Computed values

## AgHfInPd [F-43m]
r2SCAN+SOC results
density of states within about 0.4 eV of the Fermi energy: 0.372 states/eV per atom

## hexagonal Pt3Zr
HSE results
density of states within about 0.4 eV of the Fermi energy: 0.112 states/eV per atom

## Al6IrSi2 [P31m], neutral Al vacancy (4-fold site), 27 atoms per supercell
GGA-PBEsol results
density of states within about 0.4 eV of the Fermi energy: 0.307 states/eV per atom

## AuTi4Zn [P4/mmm], Ti-site Nb (next to 8 Ti and 4 Zn), substitution level 1/16
GGA-PBEsol results
density of states within about 0.4 eV of the Fermi energy: 0.812 states/eV per atom

## Ti3MoGa2 [P4/mmm], In substituting for Ga, 1 in 8
DFT-LDA results
density of states within about 0.4 eV of the Fermi energy: 0.740 states/eV per atom

## MoSi2-type PdTi2, Pd-site Cd, substitution level 1/9
HSE results
density of states within about 0.4 eV of the Fermi energy: 0.511 states/eV per atom

## Ti5Se4 [I4/m], W substituting for Ti (7-fold site), 1 in 15
r²SCAN results
density of states within about 0.4 eV of the Fermi energy: 0.643 states/eV per atom

## CsO4OsRb2 [I-4m2]
r2SCAN+D3(BJ) results
remark: doubtful: the cell's symmetry or starting geometry may have kept it from a lower structure
density of states within about 0.4 eV of the Fermi energy: 0.353 states/eV per atom
spin polarisation of the electronic states near the Fermi level: 98.50 %